DFT results

Ag2 Al1 Te3 (Cc), neutral silver-on-aluminum antisite (Ag_Al), 36-atom cell / PBEsol / mean radial displacement of the defect's first coordination shell (positive outward) 0.058 Å / maximum host-atom displacement 0.093 Å
Mn3Fe5 (Pmm2) / rev-vdW-DF2 (remark: doubtful: it includes the strain energy of another functional's geometry) / formation enthalpy -0.04 eV per atom
VCoSi (R-3m), (11-20) surface, 3.7 Å film / r²SCAN+rVV10 (remark: doubtful: the cells may be in different spin or electronic states, so their differences needn't come from the stated change) / WF 4.09 eV
In5 Sr1 (P6/mmm), neutral oxygen in an interstitial position (O_i), 36-atom cell / PBEsol (remark: doubtful) / density of states N(E) averaged over approximately E_F ± 0.4 eV 0.485 states/eV per atom
Fe1 Hf1 Mn1 Zr1 (F-43m) / r2SCAN (remark: doubtful: the cell may not be fully relaxed) / density of states N(E) averaged over approximately E_F ± 0.4 eV 1.041 states/eV per atom / spin polarization near the Fermi level -41.99 % / maximum spin magnetic moment on a single atom 2.557 μ_B
Cr1 I3 Rb1(1 0 0) (C2/m), 20.4 Å film / r2SCAN / ionization potential (IP) 4.24 eV
Bi5 La6 Sb1(0 1 0) (C2/m), 20.8 Å film / r²SCAN+D4 / WF 3.58 eV
Au5 Ca6 Cu3 Sc2 (I4mm) / r2SCAN / average volume per atom 21.8 Å^3/atom
Au3 Se4 V1 (P-43m), sulfur at the selenium position (S_Se), 1 in 16 / RS-DDH / calculated widest DOS gap near the Fermi level E_F 1.251 eV / calculated E_LUMO − E_HOMO 1.251 eV
CoSn2 (I4/mcm), Ru substituting for Co, 1 in 8 / PET-OMat-S (machine-learned potential) / energy of substitution -0.28 eV
Ga2 Se2 Te1 (I41md), arsenic at the tellurium position (As_Te), 1 in 6 / LDA (remark: doubtful: it includes the strain energy of another functional's geometry) / energy of substitution 1.47 eV
eta-Ti4Ni2O, sulfur at the oxygen position (S_O), 1 in 4 / r2SCAN / energy of substitution 3.96 eV
Pt1 S8 Se2 Sn4 (P3m1) / HSE06+D3(BJ) / calculated widest DOS gap near the Fermi level E_F 1.061 eV / calculated E_LUMO − E_HOMO 1.061 eV
ordered LaGa0.5Al2.5(0 1 0) (Amm2), 13.2 Å film / HSEsol+SOC (remark: doubtful: it includes the strain energy of another functional's geometry) / surface formation energy 1.28 J m⁻²
Pd1 Rh1 Y2 (P4/mmm), platinum at the palladium position (Pt_Pd), 1 in 8 / r²SCAN+rVV10 / density of states N(E) averaged over approximately E_F ± 0.4 eV 0.522 states/eV per atom
P3 Sc4 Te1 (P63/mmc), neutral tellurium self-interstitial (Te_i), 48-atom cell, from the pure elements / r2SCAN / E_form 4.84 eV